DFT results

DFT-HSE06 run on RbSnF3 (Pmn2_1) finished: computed minimum vertical gap between the valence and conduction bands = 4.65 eV
HSEsol run on CsBaTe2 (C2/m) finished: computed minimum vertical gap between the valence and conduction bands = 1.76 eV, ρ_calc = 4.50 g/cm³, energy relative to competing phases = 101 meV/atom
DFT-HSE06 run on actinium nitride (AcN) (Pnma) finished: computed minimum vertical gap between the valence and conduction bands = 0.83 eV
r²SCAN+U run on manganese sulphate (MnSO4) (P-1) finished: computed minimum vertical gap between the valence and conduction bands = 5.16 eV
HSEsol run on ordered Mg0.5Zn0.5S (R-3m) finished: computed minimum vertical gap between the valence and conduction bands = 2.55 eV, ρ_calc = 3.86 g/cm³, energy relative to competing phases = 161 meV/atom
DFT-HSE06 run on Rb2SrP4O12 (I-4) finished: computed minimum vertical gap between the valence and conduction bands = 7.63 eV
DFT-HSE06 run on cubic potassium antimonide finished: computed minimum vertical gap between the valence and conduction bands = 1.47 eV [expt.: band gap = 1.4 eV (cubic, p-type photocathode)]
DFT-HSE06 run on Pb2Cl3F (Cc) finished: computed minimum vertical gap between the valence and conduction bands = 4.94 eV, ρ_calc = 5.28 g/cm³
r²SCAN+rVV10 run on Si2O3(OH)2·3H2O (P1) finished: computed minimum vertical gap between the valence and conduction bands = 6.05 eV
DFT-HSE06 run on orthorhombic silicon diselenide finished: computed minimum vertical gap between the valence and conduction bands = 2.86 eV
r²SCAN+U run on Na2MnOF4 (P4/m) finished: computed minimum vertical gap between the valence and conduction bands = 2.50 eV
DFT-HSE06 run on CsCdAs (P6_3/mmc) finished: computed minimum vertical gap between the valence and conduction bands = 0.55 eV
DFT-PBE run on LaOS (Cmce) finished: computed minimum vertical gap between the valence and conduction bands = 1.97 eV
r²SCAN+rVV10 run on RbCo2TaS4 (Cm) finished: computed minimum vertical gap between the valence and conduction bands = 1.33 eV
DFT-HSE06 run on TlAu3Te2 (P-3m1) finished: computed minimum vertical gap between the valence and conduction bands = 1.25 eV
DFT-HSE06 run on ScAlCO (P-3m1) finished: computed minimum vertical gap between the valence and conduction bands = 2.13 eV
DFT-HSE06 run on Li2CdO2 (Fdd2) finished: computed minimum vertical gap between the valence and conduction bands = 3.33 eV
DFT-PBE run on monoclinic europium diiodide finished: computed minimum vertical gap between the valence and conduction bands = 1.16 eV
DFT-r2SCAN run on Mn3FeGaS6 (C2) finished: computed minimum vertical gap between the valence and conduction bands = 0.97 eV
DFT-HSE06 run on Na2PdSe2 (Cmc2_1) finished: computed minimum vertical gap between the valence and conduction bands = 2.14 eV
DFT-HSE06 run on TcAsP3 (P-1) finished: computed minimum vertical gap between the valence and conduction bands = 1.40 eV
r²SCANh run on LiCuBeS2 (P3m1) finished: computed minimum vertical gap between the valence and conduction bands = 2.89 eV, ρ_calc = 3.27 g/cm³, energy relative to competing phases = 122 meV/atom
DFT-HSE06 run on Bi2AuS2Cl3 (C2/m) finished: computed minimum vertical gap between the valence and conduction bands = 1.95 eV
DFT-r2SCAN run on Na4CdO3 (P-1) finished: computed minimum vertical gap between the valence and conduction bands = 1.69 eV